First-principles data

Task: estimate the r²SCAN result for BaSc2TeSe2S (space group Cmcm).
Answer: magnetization M 0.00 μB/atom